Simulation summary

Task: estimate the RPBE//rev-vdW-DF2 result for SiCl2I2* → SiClI2* + Cl* on C49 TiSi2(021) (Si-terminated, a < c < b setting) (remark: a lower path, on which other bonds change too, may exist).
Answer: Ea,app (from the gas-phase reactant) 1.03 eV